DFT results

formula	space group	theory	electronic density of states N(EF) with SO coupling [per eV per atom]	E_coh (SOC) [eV per atom]
VW2Al	P42/mmc	r2SCAN meta-GGA	0.38	5.99
cubic HfTaNbIr	F-43m	r2SCAN meta-GGA	0.82	7.07